thermal atomic layer deposition of ZrSi2 on Si-terminated ZrSi2(021) (cell setting c < a < b) using ZrI4 followed by SiCl4 and then H2, doses: 10 Pa for 2 s then 100 Pa for 10 s then 100 Pa for 10 s, with 5 s purges / a mean-field microkinetic model on rev-vdW-DF2 (worse than guessing on published processes) (remark: this model missed its lab check; some by-products' volatility is assumed; no growth of ZrSi2; that may be false, as this functional puts deposition too far uphill) / net Si loading per cycle at T = 100 °C: 0.00 atoms/nm² / net Zr loading per cycle at T = 100 °C: 0.00 atoms/nm² / net Si loading per cycle at T = 200 °C: 0.010 atoms/nm² / net Zr loading per cycle at T = 200 °C: 0.00 atoms/nm² / net Si loading per cycle at T = 400 °C: 0.095 atoms/nm² / net Zr loading per cycle at T = 400 °C: 0.050 atoms/nm²
[RhCl(PF3)2]2/Si3H8 thermal ALD process for RhSi on Si-terminated RhSi(011) (MnP type, b < a < c setting), doses: 10 Pa for 2 s then 100 Pa for 10 s, with 5 s purges / a mean-field microkinetic model on RPBE//rev-vdW-DF2 (worse than guessing on published processes) (remark: this model missed its lab check; growth from the precursor alone may be false; some by-products' volatility is assumed; saturation is unsure, as dense layers rebuild the surface; no growth of RhSi; that may be false, as this functional puts deposition too far uphill; not yet steady) / net Si loading per cycle at T = 200 °C: 0.018 atoms/nm²